HISS gives a substitutional technetium impurity at the gallium site in GaP (spin magnetic moments of 0 and 1 μB in charge states 0 and -1, respectively) (remark: such values missed their lab check) a relaxation energy (charge 0, from the geometry of charge -1) of 0.20 eV, a Huang Rhys factor (charge 0, from the geometry of charge -1) of 9.5, an effective phonon energy (charge 0, along the 0/-1 configuration coordinate) of 20 meV, a relaxation energy (charge -1, from the geometry of charge 0) of 0.20 eV, a Huang Rhys factor (charge -1, from the geometry of charge 0) of 9.4 and an effective phonon energy (charge -1, along the 0/-1 configuration coordinate) of 19 meV.

HSE06 hybrid DFT gives a Si_P center in zincblende indium monophosphide (F4̄3m, #216) (total magnetization (μB): 1 for q = 0, 0 for q = -1) (remark: from an extrapolated curve; such values missed their lab check) a relaxation energy (charge 0, from the geometry of charge -1) of 0.11 eV and a Huang Rhys factor (charge 0, from the geometry of charge -1) of 7.4.

DD-r²SCAN gives As on O's site in alpha-quartz SiO2 (P3221) (net spin 1 μB at charge +2 and 0 μB at charge +1, in a metastable form at charge +2) (remark: the spin is unsure; a lower electronic state was found; a lower state was found; such values missed their lab check) a relaxation energy (charge +2, from the geometry of charge +1) of 1.68 eV and a relaxation energy (charge +1, from the geometry of charge +2) of 1.83 eV.

r2SCAN meta-GGA gives a Vac_O center in zircon-type hafnium(IV) silicate (total magnetization (μB): 1 for q = -1, 0 for q = -2) (remark: one charge is never the lowest (negative U); the spin is unsure; a lower electronic state was found; such values missed their lab check) a relaxation energy (charge -1, from the geometry of charge -2) of 0.99 eV, a Huang Rhys factor (charge -1, from the geometry of charge -2) of 35, an effective phonon energy (charge -1, along the -1/-2 configuration coordinate) of 22 meV, a relaxation energy (charge -2, from the geometry of charge -1) of 0.92 eV, a Huang Rhys factor (charge -2, from the geometry of charge -1) of 28 and an effective phonon energy (charge -2, along the -1/-2 configuration coordinate) of 24 meV.

HISS predicts that a Cu_Si center in 4H-carborundum (P6₃mc, #186) (at the h site of Si, total magnetic moment 3 μ_B for q = 0 and 2 μ_B for q = -1) (remark: such values missed their lab check) has a relaxation energy (charge 0, from the geometry of charge -1) of 0.29 eV, a Huang Rhys factor (charge 0, from the geometry of charge -1) of 4.8, an effective phonon energy (charge 0, along the 0/-1 configuration coordinate) of 50 meV, a relaxation energy (charge -1, from the geometry of charge 0) of 0.30 eV, a Huang Rhys factor (charge -1, from the geometry of charge 0) of 4.8 and an effective phonon energy (charge -1, along the 0/-1 configuration coordinate) of 52 meV.

HISS predicts that the F_O–Vac_O pair in monoclinic hafnium(IV) oxide (P2₁/c, #14) (on O bonded to 4 Hf at 2.20 Å on average and O bonded to 3 Hf at 2.08 Å on average, magnetization 0 μB per cell at charge +1 and 1 μB per cell at charge 0) (remark: such values missed their lab check) has a relaxation energy (charge +1, from the geometry of charge 0) of 0.92 eV, a Huang Rhys factor (charge +1, from the geometry of charge 0) of 25, an effective phonon energy (charge +1, along the +1/0 configuration coordinate) of 29 meV, a relaxation energy (charge 0, from the geometry of charge +1) of 0.84 eV, a Huang Rhys factor (charge 0, from the geometry of charge +1) of 23 and an effective phonon energy (charge 0, along the +1/0 configuration coordinate) of 29 meV.

HISS gives Re on Ga's site in InGaZnO4 (P2/m) (with its cations ordered, net spin 2 μB at charge +2 and 3 μB at charge +1) (remark: such values missed their lab check) a relaxation energy (charge +2, from the geometry of charge +1) of 1.57 eV, a Huang Rhys factor (charge +2, from the geometry of charge +1) of 48, an effective phonon energy (charge +2, along the +2/+1 configuration coordinate) of 30 meV, an effective phonon energy (charge +1, along the +2/+1 configuration coordinate) of 29 meV and an emission width at 0 K (hole capture at charge +1) of 0.54 eV.

HSE06 hybrid DFT gives a Zn_Si center in elemental silicon-I (total magnetization (μB): 2 for q = 0, 1 for q = -1) (remark: the spin is unsure; from an extrapolated curve; such values missed their lab check) a relaxation energy (charge 0, from the geometry of charge -1) of 0.10 eV and a Huang Rhys factor (charge 0, from the geometry of charge -1) of 5.4.

r2SCAN meta-GGA predicts that a Vac_N center in sinoite (disilicon dinitride oxide) (total magnetization (μB): 0 for q = +3, 1 for q = +2) (remark: the same atoms are lower as another defect; one charge is never the lowest (negative U); from an extrapolated curve; such values missed their lab check) has a relaxation energy (charge +3, from the geometry of charge +2) of 1.69 eV.

r2SCAN meta-GGA gives K on Ga's site in wurtzite GaN (P63mc) (net spin 1 μB at charge +1 and 2 μB at charge 0) (remark: the spin is unsure; may be a broken-symmetry spin state; such values missed their lab check) a relaxation energy (charge +1, from the geometry of charge 0) of 0.35 eV, a Huang Rhys factor (charge +1, from the geometry of charge 0) of 8.7, an effective phonon energy (charge +1, along the +1/0 configuration coordinate) of 29 meV, a relaxation energy (charge 0, from the geometry of charge +1) of 0.32 eV, a Huang Rhys factor (charge 0, from the geometry of charge +1) of 7.9 and an effective phonon energy (charge 0, along the +1/0 configuration coordinate) of 28 meV.

HISS gives S on O's site in bixbyite In2O3 (Ia-3) (net spin 0 μB at charge +6 and 1 μB at charge +5) (remark: it has rearranged away from the named sites; the same atoms are lower as another defect; one charge is never the lowest (negative U); an unsure charge correction; such values missed their lab check) a relaxation energy (charge +6, from the geometry of charge +5) of 3.78 eV.

HISS gives a Cr_Zr center in monoclinic zirconium(IV) oxide (P2₁/c, #14) (total magnetization (μB): 1 for q = +1, 2 for q = 0) (remark: such values missed their lab check) a relaxation energy (charge +1, from the geometry of charge 0) of 1.19 eV, a Huang Rhys factor (charge +1, from the geometry of charge 0) of 29, an effective phonon energy (charge +1, along the +1/0 configuration coordinate) of 35 meV, a relaxation energy (charge 0, from the geometry of charge +1) of 1.45 eV, a Huang Rhys factor (charge 0, from the geometry of charge +1) of 39 and an effective phonon energy (charge 0, along the +1/0 configuration coordinate) of 33 meV.

r2SCAN meta-GGA gives a Sb_Si center in β-trisilicon tetranitride (M_tot = 1 μ_B at q = 0, M_tot = 0 μ_B at q = -1, metastable state at q = 0) (remark: it has rearranged away from the named sites; one charge is never the lowest (negative U); such values missed their lab check) a relaxation energy (charge 0, from the geometry of charge -1) of 0.75 eV, a Huang Rhys factor (charge 0, from the geometry of charge -1) of 10, an effective phonon energy (charge 0, along the 0/-1 configuration coordinate) of 64 meV, a relaxation energy (charge -1, from the geometry of charge 0) of 0.89 eV, a Huang Rhys factor (charge -1, from the geometry of charge 0) of 11 and an effective phonon energy (charge -1, along the 0/-1 configuration coordinate) of 73 meV.

DD-r²SCAN gives a Rh_Al center in α-aluminum(III) oxide (R3̄c, #167) (total magnetization (μB): 2 for q = -2, 1 for q = -3) (remark: one charge is never the lowest (negative U); a lower electronic state was found; such values missed their lab check) a relaxation energy (charge -2, from the geometry of charge -3) of 2.99 eV and a relaxation energy (charge -3, from the geometry of charge -2) of 2.11 eV.

HISS predicts that a Bᵢ center in zincblende Si₀.₅Ge₀.₅ (ordered alloy, total magnetic moment 0 μB for q = +1 and 1 μB for q = 0, metastable configuration for q = +1) (remark: one charge is never the lowest (negative U); such values missed their lab check) has a relaxation energy (charge +1, from the geometry of charge 0) of 0.24 eV, a Huang Rhys factor (charge +1, from the geometry of charge 0) of 16, an effective phonon energy (charge +1, along the +1/0 configuration coordinate) of 15 meV, a relaxation energy (charge 0, from the geometry of charge +1) of 0.08 eV, a Huang Rhys factor (charge 0, from the geometry of charge +1) of 7.0 and an effective phonon energy (charge 0, along the +1/0 configuration coordinate) of 12 meV.

DD-r²SCAN predicts that Ag on Zn's site in wurtzite ZnO (P63mc) (net spin 2 μB at charge +1 and 1 μB at charge 0) (remark: such values missed their lab check) has a relaxation energy (charge +1, from the geometry of charge 0) of 0.54 eV, a Huang Rhys factor (charge +1, from the geometry of charge 0) of 19, an effective phonon energy (charge +1, along the +1/0 configuration coordinate) of 20 meV, a relaxation energy (charge 0, from the geometry of charge +1) of 0.65 eV, a Huang Rhys factor (charge 0, from the geometry of charge +1) of 22 and an effective phonon energy (charge 0, along the +1/0 configuration coordinate) of 23 meV.

DD-r²SCAN predicts that a Cu_Ga center in β-gallium sesquioxide (6-fold O-coordinated Ga site, mean distance 2.00 Å, total magnetic moment 2 μB for q = 0 and 1 μB for q = -1) (remark: such values missed their lab check) has a relaxation energy (charge 0, from the geometry of charge -1) of 1.04 eV, a Huang Rhys factor (charge 0, from the geometry of charge -1) of 20, an effective phonon energy (charge 0, along the 0/-1 configuration coordinate) of 47 meV, a relaxation energy (charge -1, from the geometry of charge 0) of 1.10 eV, a Huang Rhys factor (charge -1, from the geometry of charge 0) of 22 and an effective phonon energy (charge -1, along the 0/-1 configuration coordinate) of 43 meV.

DD-r²SCAN gives an interstitial vanadium atom in diamond-cubic germanium (Fd3̄m, #227) (total magnetization (μB): 3 for q = +2, 4 for q = +1) (remark: such values missed their lab check) a relaxation energy (charge +2, from the geometry of charge +1) of 0.01 eV, a Huang Rhys factor (charge +2, from the geometry of charge +1) of 0.89, an effective phonon energy (charge +2, along the +2/+1 configuration coordinate) of 17 meV, a relaxation energy (charge +1, from the geometry of charge +2) of 0.01 eV, a Huang Rhys factor (charge +1, from the geometry of charge +2) of 0.86 and an effective phonon energy (charge +1, along the +2/+1 configuration coordinate) of 17 meV.

r2SCAN meta-GGA predicts that a Vac_La center in A-lanthanum sesquioxide (M_tot = 0 μ_B at q = -1, M_tot = 1 μ_B at q = -2, metastable state at q = -2) (remark: one charge is never the lowest (negative U); from an extrapolated curve; such values missed their lab check) has a relaxation energy (charge -1, from the geometry of charge -2) of 1.86 eV.

HISS gives an Ag_Ti center in rutile titanium(IV) oxide (P4₂/mnm, #136) (total magnetization (μB): 1 for q = -2, 0 for q = -3) (remark: depends on the cell's size; such values missed their lab check) a relaxation energy (charge -2, from the geometry of charge -3) of 0.92 eV, a Huang Rhys factor (charge -2, from the geometry of charge -3) of 17, an effective phonon energy (charge -2, along the -2/-3 configuration coordinate) of 47 meV, a relaxation energy (charge -3, from the geometry of charge -2) of 0.96 eV, a Huang Rhys factor (charge -3, from the geometry of charge -2) of 19 and an effective phonon energy (charge -3, along the -2/-3 configuration coordinate) of 43 meV.

HISS predicts that a Vac_N center in wurtzite aluminium nitride (total magnetization (μB): 1 for q = 0, 0 for q = -1) (remark: the spin is unsure; such values missed their lab check) has a relaxation energy (charge 0, from the geometry of charge -1) of 0.91 eV, a Huang Rhys factor (charge 0, from the geometry of charge -1) of 16, an effective phonon energy (charge 0, along the 0/-1 configuration coordinate) of 51 meV, a relaxation energy (charge -1, from the geometry of charge 0) of 0.88 eV, a Huang Rhys factor (charge -1, from the geometry of charge 0) of 15 and an effective phonon energy (charge -1, along the 0/-1 configuration coordinate) of 52 meV.

HSE06 hybrid DFT gives a Mo_C center in diamond (carbon) (total magnetization (μB): 0 for q = +2, 1 for q = +1) (remark: such values missed their lab check) a relaxation energy (charge +2, from the geometry of charge +1) of 1.13 eV, a Huang Rhys factor (charge +2, from the geometry of charge +1) of 27, an effective phonon energy (charge +2, along the +2/+1 configuration coordinate) of 42 meV, a relaxation energy (charge +1, from the geometry of charge +2) of 0.61 eV, a Huang Rhys factor (charge +1, from the geometry of charge +2) of 23 and an effective phonon energy (charge +1, along the +2/+1 configuration coordinate) of 27 meV.

r²SCAN+rVV10 with HSE06 band edges gives interstitial Ni in In3AlAs4 (P-43m) (an ordered alloy) (remark: a lower state may be missing; unreliable, as a larger cell changes the relaxation energy greatly) a relaxation energy (hole capture at charge 0) of 0.15 eV and a mean phonon energy (hole capture at charge 0) of 24 meV.